Computed values

Crystal & Symmetry & System & Functional & Remark & Result \\
\hline
the Cu adatom on Al-terminated C2/m CuAl(110) & - & ideal cut, lowest-energy termination, cell with β = 125° & PBEsol + transition-state theory with r2SCAN vibrations & the same calculation in r2SCAN missed its lab check on pure metals' adatoms; its lowest form is Cu on Al's site plus Al adatom; a lower path may exist; this ideal face wouldn't be stable in equilibrium & log10 of the defect's own diffusion coefficient in cm²/s at 300 °C (across [1-10]) -9.1; log10 of the surface mass-transport diffusivity δD in cm³/s at 100 °C (across [1-10], stoichiometric crystal) -23.7; log10 of the surface mass-transport diffusivity δD in cm³/s at 300 °C (across [1-10], stoichiometric crystal) -19.1; log10 of the surface mass-transport diffusivity δD in cm³/s at 400 °C (across [1-10], stoichiometric crystal) -17.8 \\
NiSi & Pnma & V_Si & RPBE + transition-state theory with r2SCAN vibrations & the same calculation in r2SCAN missed its lab check on diffusion in compounds & log10 of the defect's own diffusion coefficient in cm²/s at 300 °C (along a) -13.5 \\
Ti adatom on the C49 TiSi2(010) slab terminated by a layer of Si atoms & - & unreconstructed surface, lowest-energy termination & RPBE + transition-state theory with r2SCAN vibrations & the same calculation in r2SCAN missed its lab check on pure metals' adatoms; its lowest form is Si vacancy plus Ti on Si's site plus 2 × Si adatom; a lower path may exist; this ideal face wouldn't be stable in equilibrium & log10 of the defect's own diffusion coefficient in cm²/s at 300 °C (along [100]) -8.2; log10 of the surface mass-transport diffusivity δD in cm³/s at 100 °C (along [100], stoichiometric crystal) -30.7; log10 of the surface mass-transport diffusivity δD in cm³/s at 300 °C (along [100], stoichiometric crystal) -23.7; log10 of the surface mass-transport diffusivity δD in cm³/s at 400 °C (along [100], stoichiometric crystal) -21.8 \\
adatom of tantalum on the CuAl2-type Ta2Si(101) surface terminated by both Si and Ta atoms & - & unreconstructed surface, lowest-energy termination & r2SCAN + transition-state theory with r2SCAN vibrations & this method missed its lab check on pure metals' adatoms; its lowest form is Ta on Si's site plus Si adatom; a lower path may exist; this ideal face wouldn't be stable in equilibrium & log10 of the defect's own diffusion coefficient in cm²/s at 300 °C (across [-1-11]) -25.4; log10 of the surface mass-transport diffusivity δD in cm³/s at 100 °C (across [-1-11], stoichiometric crystal) -52.1; log10 of the surface mass-transport diffusivity δD in cm³/s at 300 °C (across [-1-11], stoichiometric crystal) -37.7; log10 of the surface mass-transport diffusivity δD in cm³/s at 400 °C (across [-1-11], stoichiometric crystal) -33.7 \\